AlB2 [P6/mmm] by vdW-DF3-opt2 → DOS within ~0.2 eV of EF 0.126 states/eV per atom